LiPbF3 in R3m by hybrid DFT (HSE06) → calculated bandgap 5.6 eV